compound & symmetry & system & method & computed band gap [eV] \\
\hline
BrCsO$_3$ & No. 160 & - & DFT-PBEsol & 3.87 \\
FHg & No. 139 & - & DFT-HSE06 & 1.90 \\
Si$_5$Sn & No. 156 & - & DFT-HSE06 & 0.75 \\
ScGeBi3Se7 & P3m1 & +5.4% shear strain between [0001] and [11-20] & GW (G₀W₀@PBE) & 0.92 \\